{"formula": "gaseous SiMeF3", "case": "name: trifluoro(methyl)silane", "xc": "ωB97X-D3(BJ)", "Hirshfeld charge q(Si) [e]": 0.59, "Hirshfeld charge on the CH₃ ligand [e]": -0.02, "Hirshfeld partial charge on each fluorine atom [e]": -0.19}
{"formula": "gaseous Si(nPr)", "case": "name: propylsilicon", "xc": "ωB97X-D3(BJ)", "Hirshfeld charge q(Si) [e]": 0.11, "Hirshfeld charge on the propyl ligand [e]": -0.11, "Hirshfeld atomic spin population of silicon": 0.87, "Hirshfeld spin population on the propyl ligand": 0.13}
{"formula": "gaseous SiHBrI⁻", "case": "singlet, anion of: bromoiodosilyl radical", "xc": "ωB97X-D3(BJ)", "Hirshfeld charge q(Si) [e]": -0.14, "Hirshfeld charge q(H) [e]": -0.14, "Hirshfeld charge q(Br) [e]": -0.35, "Hirshfeld charge q(I) [e]": -0.37}
{"formula": "gaseous SiOBr2⁻", "case": "doublet, anion of: dibromooxosilicon", "xc": "ωB97X-D3(BJ)", "Hirshfeld charge q(Si) [e]": 0.13, "Hirshfeld charge q(O) [e]": -0.56, "Hirshfeld partial charge on each bromine atom [e]": -0.29, "Hirshfeld atomic spin population of silicon": 0.57, "Hirshfeld atomic spin population of oxygen": 0.15, "Hirshfeld spin population ρ_spin of each Br": 0.14}
{"formula": "gaseous SiHMeCl2⁻", "case": "doublet, anion of: dichloro(methyl)silane", "xc": "ωB97X-D3(BJ)", "remark": "the ion is at best metastable", "Hirshfeld charge q(Si) [e]": 0.10, "q_Hirshfeld(terminal H on central Si) [e]": -0.11, "Hirshfeld charge on the CH₃ ligand [e]": -0.20, "Hirshfeld partial charge on each chlorine atom [e]": -0.40, "Hirshfeld atomic spin population of silicon": 0.62, "Hirshfeld spin population of the monatomic H ligand on the central Si": 0.03}
{"formula": "gaseous SiPhF3⁺", "case": "doublet, cation of: trifluoro(phenyl)silane", "xc": "ωB97X-D3(BJ)", "Hirshfeld charge q(Si) [e]": 0.64, "Hirshfeld charge on the phenyl ligand [e]": 0.84, "Hirshfeld partial charge on each fluorine atom [e]": -0.16, "Hirshfeld atomic spin population of silicon": 0.00, "Hirshfeld spin population on the phenyl ligand": 1, "Hirshfeld spin population ρ_spin of each F": 0.00}
{"formula": "gaseous SiH2(NEtMe)⁺", "case": "singlet, cation of: (ethylmethylamido)dihydridosilicon", "xc": "ωB97X-D3(BJ)", "Hirshfeld charge q(Si) [e]": 0.67, "charge from Hirshfeld population analysis on each terminal H bound to the central Si [e]": 0.01, "net Hirshfeld charge on the ethylmethylamide ligand [e]": 0.32}
{"formula": "gaseous Si(NEtMe)(OMe)3", "case": "name: (ethylmethylamino)trimethoxysilane", "xc": "ωB97X-D3(BJ)", "Hirshfeld charge q(Si) [e]": 0.52, "net Hirshfeld charge on the ethylmethylamide ligand [e]": -0.09, "q_Hirshfeld per OCH₃ ligand [e]": -0.15}
{"formula": "gaseous SiMe2(CF3)", "case": "name: dimethyl(trifluoromethyl)silicon", "xc": "ωB97X-D3(BJ)", "Hirshfeld charge q(Si) [e]": 0.28, "Hirshfeld charge on each CH3 ligand [e]": -0.05, "Hirshfeld charge q(CF₃) [e]": -0.18, "Hirshfeld atomic spin population of silicon": 0.76, "Hirshfeld spin population ρ_spin of each coordinated methyl group": 0.08, "Hirshfeld spin on the CF3 fragment": 0.07}
{"formula": "gaseous SiCl(NMe2)2", "case": "name: chlorobis(dimethylamido)silicon", "xc": "ωB97X-D3(BJ)", "Hirshfeld charge q(Si) [e]": 0.30, "Hirshfeld charge q(Cl) [e]": -0.17, "q_min (Hirshfeld, one NMe2 ligand) [e]": -0.08, "most positive Hirshfeld partial charge on a single N(CH3)2 ligand [e]": -0.06, "Hirshfeld atomic spin population of silicon": 0.65, "Hirshfeld atomic spin population of chlorine": 0.11}
{"formula": "gaseous SiCl2(OH2)", "case": "name: aquadichlorosilicon", "xc": "ωB97X-D3(BJ)", "Hirshfeld charge q(Si) [e]": 0.18, "Hirshfeld partial charge on each chlorine atom [e]": -0.20, "Hirshfeld charge on the aqua ligand [e]": 0.23}
{"formula": "gaseous Si(iPr)F3", "case": "name: trifluoro(isopropyl)silane", "xc": "ωB97X-D3(BJ)", "Hirshfeld charge q(Si) [e]": 0.57, "isopropyl Hirshfeld charge [e]": 0.01, "Hirshfeld partial charge on each fluorine atom [e]": -0.19}